DFT results

formula	case	method	remark	result
Ir(111)-(2×2) with 0.25 ML of O in fcc sites	Si atom (bonded to 3 Cl and Si; one of 2 alike) of intact adsorbed Si2Cl6, coverage 0.98 per nm²	RPBE ΔSCF on r²SCAN+rVV10 geometries	not checked against measurements; at best metastable, as a reacted form is lower	E_B(Si 2p3/2) + Φ(adsorbate-free surface) − E_B(Si 2p3/2, Si bonded to 3 Cl and Si in Si2Cl6 gas) -1.05 eV
InBr2⁺ + Cl + 2e⁻ channel in electron ionization of gaseous InClBr2	-	r²SCAN-D4//ωB97X-D3(BJ)	not checked against measurements	thermochemical reaction threshold ΔE(0 K) 11.50 eV
amorphous-phase InGaZnO4	O atom (bonded to 2 In, 1 Ga and 1 Zn; 2.77 Å from the defect) at an O vacancy holding one H (charge -1; as H on metal; the missing O was bonded to 1 In, 1 Ga and 1 Zn; nearest metals In at 1.6 Å, Ga at 1.7 Å, Zn at 2.5 Å, Zn at 2.7 Å and Ga at 3.7 Å)	DFT-r2SCAN	such values missed their lab check; a learned potential made the glass; metals trap two of the electrons, and in HSE06 such forms are almost never as stable as charge +1	oxygen-17 quadrupolar coupling C_Q -3.08 MHz; asymmetry parameter of the nuclear quadrupole interaction 0.26
clean Mo(110)	ordered monolayer of the thiol C11H24S (R-SH → RS* + ½ H2, R = undecyl), 4.09 molecules per nm², 2 per cell	rev-vdW-DF2	this kind of calculation missed its lab check; such tilts were far too large	mean tilt angle θ of the tails relative to the surface normal 44.5 °